r²SCAN+rVV10 with HSE06 band edges run on As2Te3(100) [C2/m] covered by Ti5Al2C3(0001) [R-3m] (remark: this method failed a lab check: a barrier's change between two metals on one substrate) finished: barrier height Φ_Bn = 0.539 eV, barrier height Φ_Bp = 0.126 eV
r²SCAN with HSE06 band edges run on NiGa deposited on CdS(000-1) (remark: this method failed a lab check: a barrier's change between two contacts on one III–V crystal; this method failed a lab check: a barrier's change between two nitrides or other such compounds on Si or Ge) finished: barrier height Φ_Bn = 0.407 eV, barrier height Φ_Bp = 1.76 eV
r²SCAN+rVV10 with HSE06 band edges run on CaO(100) [Fm-3m] covered by LaSn3(100) [Pm-3m] (remark: this method failed a lab check: a barrier's change between two metals on one substrate) finished: barrier height Φ_Bn = 1.86 eV, barrier height Φ_Bp = 3.45 eV
r²SCAN+rVV10 with HSE06 band edges run on In(101) on Nb2O5(111) (B-type pentoxide structure) finished: barrier height Φ_Bn = 0.460 eV
r²SCAN with hybrid band edges run on amorphous AlScO3 on 4H-SiC (remark: a learned potential made the glass; this method failed a lab check: barrier for electrons) finished: ΔE_c (AlScO3 relative to 4H-SiC) = 1.08 eV
r²SCAN+rVV10 with HSE06 band edges run on BiVO4(010) [C2/c] covered by PdCu3(100) [Pm-3m] (remark: this method failed a lab check: a barrier's change between two metals on one substrate) finished: barrier height Φ_Bn = 0.323 eV, barrier height Φ_Bp = 2.82 eV
r²SCAN+rVV10 with HSE06 band edges run on P6422 TaSi2(0001) on P63/mmc MoS2(0001) (remark: this method failed a lab check: a barrier's change between two metals on one substrate) finished: barrier height Φ_Bn = 0.509 eV, barrier height Φ_Bp = 0.938 eV
r²SCAN with hybrid band edges run on a-Sc0.6Ti0.4O1.7/4H-SiC gate stack (remark: a learned potential made the glass; this method failed a lab check: barrier for electrons) finished: ΔE_c (Sc0.6Ti0.4O1.7 relative to 4H-SiC) = -0.253 eV
r²SCAN with HSE06 band edges run on Pt2Si on GaAs(110) (remark: this method failed a lab check: a barrier's change between two contacts on one III–V crystal; this method failed a lab check: a barrier's change between two nitrides or other such compounds on Si or Ge) finished: barrier height Φ_Bn = 0.732 eV, barrier height Φ_Bp = 0.493 eV
r²SCAN+rVV10 with HSE06 band edges run on Zr3GeO8(101) [I-42m] covered by WC(11-20) [P-6m2] (remark: this method failed a lab check: a barrier's change between two metals on one substrate) finished: barrier height Φ_Bn = 1.78 eV, barrier height Φ_Bp = 3.94 eV
r²SCAN+rVV10 with HSE06 band edges run on InNbO4(010) [P2/c] covered by Au(111) [Fm-3m] (remark: this method failed a lab check: a barrier's change between two metals on one substrate) finished: barrier height Φ_Bn = 2.06 eV, barrier height Φ_Bp = 2.81 eV
r²SCAN with hybrid band edges run on a-Hf2Ta2O9/4H-SiC gate stack (remark: a learned potential made the glass; this method failed a lab check: barrier for electrons) finished: ΔE_c (Hf2Ta2O9 relative to 4H-SiC) = 0.532 eV
r²SCAN+rVV10 with HSE06 band edges run on Im-3m Mo(100) on P63mc ZnO(10-10) (remark: this method failed a lab check: a barrier's change between two metals on one substrate) finished: barrier height Φ_Bn = -0.0549 eV, barrier height Φ_Bp = 2.58 eV
r²SCAN+rVV10 with HSE06 band edges run on ScAl3N4(010) [Cm] [wurtzite (11-20)] covered by Li(110) [Im-3m] (remark: this method failed a lab check: a barrier's change between two metals on one substrate) finished: barrier height Φ_Bn = 2.00 eV, barrier height Φ_Bp = 3.04 eV
r²SCAN+rVV10 with HSE06 band edges run on Co(10-10)/WSi2N4 monolayer junction (remark: this method failed a lab check: a barrier's change between two contacts, against spectra) finished: barrier height Φ_Bn = 0.548 eV, barrier height Φ_Bp = 2.15 eV
r²SCAN with HSE06 band edges run on Ti on ZnSe(001) (remark: this method failed a lab check: a barrier's change between two contacts on one III–V crystal; this method failed a lab check: a barrier's change between two nitrides or other such compounds on Si or Ge) finished: barrier height Φ_Bn = 1.05 eV, barrier height Φ_Bp = 1.24 eV
r²SCAN+rVV10 with HSE06 band edges run on MoS2(0001) [P6_3/mmc] covered by TaMoN(001) [P4/nmm] (remark: this method failed a lab check: a barrier's change between two metals on one substrate) finished: barrier height Φ_Bn = 0.353 eV, barrier height Φ_Bp = 1.09 eV
r²SCAN+rVV10 with HSE06 band edges run on orthorhombic perovskite-type YAlO3(100)/Pd(111) interface finished: barrier height Φ_Bn = 3.87 eV
r²SCAN+rVV10 with HSE06 band edges run on Pnnm PtGe2(110) on Fddd Ag2SO4(011) (remark: this method failed a lab check: a barrier's change between two metals on one substrate) finished: barrier height Φ_Bn = 1.03 eV, barrier height Φ_Bp = 2.13 eV
r²SCAN with HSE06 band edges run on TiGe2 deposited on BP(001) (remark: this method failed a lab check: a barrier's change between two contacts on one III–V crystal; this method failed a lab check: a barrier's change between two nitrides or other such compounds on Si or Ge) finished: barrier height Φ_Bn = 1.00 eV, barrier height Φ_Bp = 0.947 eV
r²SCAN+rVV10 with HSE06 band edges run on CdZnTe2(100) [P-4m2] [zincblende (110)] covered by TbHg(110) [Pm-3m] (remark: this method failed a lab check: a barrier's change between two metals on one substrate; 4f levels left out) finished: barrier height Φ_Bn = 0.414 eV, barrier height Φ_Bp = 1.12 eV
r²SCAN+rVV10 with HSE06 band edges run on GaAsO4(0001) [P3_121] covered by LaB6(111) [Pm-3m] (remark: this method failed a lab check: a barrier's change between two metals on one substrate) finished: barrier height Φ_Bn = 0.361 eV, barrier height Φ_Bp = 4.95 eV
r²SCAN+rVV10 with HSE06 band edges run on Mg3P2(110) [Ia-3] covered by Au(110) [Fm-3m] (remark: this method failed a lab check: a barrier's change between two metals on one substrate) finished: barrier height Φ_Bn = 0.791 eV, barrier height Φ_Bp = 1.44 eV
r²SCAN+rVV10 with HSE06 band edges run on monolayer PtSe2 on Pb(111) (remark: this method failed a lab check: a barrier's change between two contacts, against spectra) finished: barrier height Φ_Bn = 0.648 eV, barrier height Φ_Bp = 1.09 eV